1. Ge2STe (space group Cm), P = 2 GPa: HSE06@PBE calculated direct gap Eg,dir 0.747 eV
2. Ge2HfO6Zr (space group Pmm2): PBE calculated direct gap Eg,dir 1.930 eV
3. rutile titanium dioxide, +2.4% biaxial strain in (100), no Poisson relaxation: GLLB-SC calculated direct gap Eg,dir 3.724 eV; vs experiment: unstrained TiO2 (rutile, P42/mnm): smallest direct gap = 3.2 eV
4. Mg2STe (space group R-3m): PBE calculated direct gap Eg,dir 0.961 eV
5. GeSi5 (space group I-4m2), -2.25% biaxial strain in (001), no Poisson relaxation: HSE06@PBE calculated direct gap Eg,dir 1.225 eV
6. MgTe3Zn2 (space group Imm2), +3% biaxial strain in (001), no Poisson relaxation: r2SCAN calculated direct gap Eg,dir 1.797 eV
7. AlGaInO6Sc (space group R3), -3% strain applied along the [0001] axis: PBE calculated direct gap Eg,dir 2.978 eV
8. Ge3Si3N8 (space group R3), -2.4% uniaxial strain along [0001]: PBE+D3 calculated direct gap Eg,dir 3.204 eV
9. Zr3GeO8 (space group I-42m): PBEsol calculated direct gap Eg,dir 4.098 eV
10. AlCuO6Ti2 (space group R3), -2.25% biaxial strain in (0001), no Poisson relaxation: HSE06 calculated direct gap Eg,dir 2.221 eV
11. Hg2Te3Zn (space group C2): PBE0@PBE calculated direct gap Eg,dir 1.759 eV
12. HfSnO4 (space group Cmmm), -2.25% biaxial strain in the (001) plane, other dimensions held: HSE06@PBE calculated direct gap Eg,dir 4.551 eV